compound  space group  theory  static dielectric constant
ScInN2  R-3m  PBEsol  42.6